{"formula": "YF3", "sg": "Fm-3m", "case": "using the BiF3 cell parameters", "xc": "mBJ", "remark": "doubtful", "mean electron mass [m_e]": 1.21}
{"formula": "Y3SiN4Br", "sg": "P-43m", "case": "+3% shear strain between [110] and [001]", "xc": "DFT (PBE)", "remark": "doubtful: the result may have an error that comes from the set-up or the analysis", "hole mass (harmonic mean over directions) [m_e]": 1.301}
{"formula": "NbSi4C5", "sg": "I-4m2", "case": "+1% strain along the [001] axis, no transverse cell relaxation", "xc": "SevenNet-0 (machine-learned potential)", "energy relative to the unstrained cell [meV/atom]": 0.977, "uniaxial stress, positive in tension [GPa]": 2.783}
{"formula": "La2ScLuO6", "sg": "Pm", "xc": "DFT (PBEsol)", "remark": "doubtful: it includes the strain energy of another functional's geometry", "energy of formation [eV/atom]": -3.5}